DFT results

- CaNd3Sc4Te8 (space group P63mc): r2SCAN (remark: 4f moments left out) magnetic moment per atom 0.00 μB/atom
- Be3Hf2O7 (space group P-421m): r2SCAN magnetic moment per atom 0.00 μB/atom
- BaSnSb2 (space group I-42d): r²SCAN+rVV10 magnetic moment per atom 0.00 μB/atom
- GeSbTe3 (space group P-31m): HSE06 magnetic moment per atom 0.00 μB/atom
- LiFeAl4O8 (space group F-43m): r²SCAN+U magnetic moment per atom 0.00 μB/atom
- RbPO3 (rubidium metaphosphate) (space group P21/c): r²SCAN+rVV10 magnetic moment per atom 0.00 μB/atom
- GaAl2C (space group P-3m1): r2SCAN magnetic moment per atom 0.00 μB/atom
- ScAsTe3 (space group Pnma): r²SCAN+rVV10 magnetic moment per atom 0.00 μB/atom
- ScTaN2 (space group P63/mmc): r2SCAN magnetic moment per atom 0.00 μB/atom
- PbAl2P2Te2S8 (space group P1): r²SCAN+rVV10 magnetic moment per atom 0.00 μB/atom
- NiPt3H2 (space group R-3m): r2SCAN (remark: the magnetic order is undecided) magnetic moment per atom 0.06 μB/atom
- CsIr2As2 (space group I4/mmm): r2SCAN magnetic moment per atom 0.00 μB/atom